Simulation summary

According to r²SCAN, Ir3Cr on amorphous HfO2 (remark: a learned potential made the glass; this method failed a lab check: effective work function on HfO₂) has an effective work function of 4.59 eV.

According to r²SCAN, the Al2O3/Pt3Nb interface (remark: a learned potential made the glass; this method failed a lab check: effective work function on HfO₂) has an effective work function of 4.90 eV.

At the r²SCAN level, the HfO2/ScZn interface (remark: a learned potential made the glass; this method failed a lab check: effective work function on HfO₂) shows an effective work function of 3.37 eV.

According to r²SCAN, the HfSiO4/Sb3Ru interface (remark: a learned potential made the glass; this method failed a lab check: effective work function on HfO₂) has an effective work function of 4.82 eV.

According to r²SCAN, the Al2O3/Ir3Ti interface (remark: a learned potential made the glass; this method failed a lab check: effective work function on HfO₂) has an effective work function of 4.66 eV.

According to r²SCAN, NbZr on amorphous ZrO2 (remark: a learned potential made the glass; this method failed a lab check: effective work function on HfO₂) has an effective work function of 3.77 eV.

According to r²SCAN, the HfO2/Pt3V interface (remark: a learned potential made the glass; this method failed a lab check: effective work function on HfO₂) has an effective work function of 4.73 eV.

According to r²SCAN, Tl on amorphous SiO2 (remark: a learned potential made the glass) has an effective work function of 3.60 eV, a vacuum WF of the gate electrode with the dielectric removed of 3.44 eV and an unrelaxed work of adhesion of 0.140 J m-2.

According to r²SCAN, the ZrO2/Mo3La interface (remark: a learned potential made the glass; this method failed a lab check: effective work function on HfO₂) has an effective work function of 3.61 eV.

At the r²SCAN level, the HfO2/Lu3Ta interface (remark: a learned potential made the glass; this method failed a lab check: effective work function on HfO₂) shows an effective work function of 3.38 eV.

According to r²SCAN, the Al2O3/Ti3Hf interface (remark: a learned potential made the glass; this method failed a lab check: effective work function on HfO₂) has an effective work function of 3.69 eV.

According to r²SCAN, the ZrO2/Co3Ru interface (remark: a learned potential made the glass; this method failed a lab check: effective work function on HfO₂) has an effective work function of 4.50 eV.

According to r²SCAN, the Al2O3/Ni3Cu interface (remark: a learned potential made the glass; this method failed a lab check: effective work function on HfO₂) has an effective work function of 4.41 eV.

According to r²SCAN, the ZrO2/MgPd interface (remark: a learned potential made the glass; this method failed a lab check: effective work function on HfO₂) has an effective work function of 3.60 eV.

At the r²SCAN level, Au3Hf on amorphous ZrO2 (remark: a learned potential made the glass; this method failed a lab check: effective work function on HfO₂) shows an effective work function of 4.08 eV.

At the r²SCAN level, the Al2O3/CdNb interface (remark: a learned potential made the glass; this method failed a lab check: effective work function on HfO₂) shows an effective work function of 3.85 eV.

At the r²SCAN level, the SiO2/AgMo interface (remark: a learned potential made the glass) shows an effective work function of 3.92 eV, a vacuum WF of the gate electrode with the dielectric removed of 3.95 eV and an unrelaxed work of adhesion of 0.322 J m-2.

At the r²SCAN level, the ZrO2/Sb3Al interface (remark: a learned potential made the glass; this method failed a lab check: effective work function on HfO₂) shows an effective work function of 4.03 eV.

According to r²SCAN, the ZrO2/InZr interface (remark: a learned potential made the glass; this method failed a lab check: effective work function on HfO₂) has an effective work function of 3.81 eV.

At the r²SCAN level, the ZrO2/Mo3Ti interface (remark: a learned potential made the glass; this method failed a lab check: effective work function on HfO₂) shows an effective work function of 3.99 eV.

At the r²SCAN level, the ZrO2/Au3V interface (remark: a learned potential made the glass; this method failed a lab check: effective work function on HfO₂) shows an effective work function of 4.41 eV.

According to r²SCAN, the HfO2/AgNi interface (remark: a learned potential made the glass; this method failed a lab check: effective work function on HfO₂) has an effective work function of 4.08 eV.

At the r²SCAN level, the ZrO2/Bi3Hf interface (remark: a learned potential made the glass; this method failed a lab check: effective work function on HfO₂) shows an effective work function of 3.79 eV.

According to r²SCAN, Ag3Ir on amorphous SiO2 (remark: a learned potential made the glass) has an effective work function of 3.98 eV, a vacuum WF of the gate electrode with the dielectric removed of 4.17 eV and an unrelaxed work of adhesion of 0.185 J m-2.